| crystal | space group | system | functional | mean radial displacement of the defect's first coordination shell (positive outward) [Å] | largest atomic shift in the host crystal [Å] |
|---|---|---|---|---|---|
| monoclinic MoVS₂Se₂ | Pm | neutral missing Se atom (Va(Se)) (site 1 of 4), 24-site supercell | r²SCAN+D3(BJ) | 0.245 | 0.521 |